Computed values

hybrid DFT (HSE06) run on zinc-blende GaP (space group F-43m, no. 216), pair made of a substitutional magnesium impurity at the gallium site and a phosphorus-site vacancy, charge -1, spin 1/2, about Cs symmetry, nucleus: P with 4 Ga at 2.35 to 2.38 Å, 5.85 Å from the atom with the most spin, mean of 2 alike (remark: the isotropic part lacks core polarization) finished: isotropic ³¹P hyperfine coupling constant = 98.9 MHz, b(³¹P) (A∥ = a + 2b) = 10.6 MHz